Simulation summary

Formula, Method, Remark, Work of separation W_sep [J/m²]
P63/mmc V2AlC(0001) on Pmn21 Ag3AsS4(010), r2SCAN+rVV10, this method failed a lab check: work of separation, 3.49